With HSE, we obtain for an O vacancy near the interface of amorphous La2O3 on amorphous SiO2 (2.4 Å into the amorphous La2O3 from interface 1, at a site bonded to 3 La) (remark: one site in one model; shallow levels aren't counted; a charge that is stable in HSE06 wasn't tried in r2SCAN; a lower structure may be missing; a broken-symmetry spin state) an equilibrium trap charge state with E<sub>F</sub> at E<sub>v</sub> of a-La<sub>2</sub>O<sub>3</sub> of 2 e and an equilibrium defect charge in the n-type limit, E<sub>F</sub> = E<sub>C</sub> of amorphous La<sub>2</sub>O<sub>3</sub> of -2 e.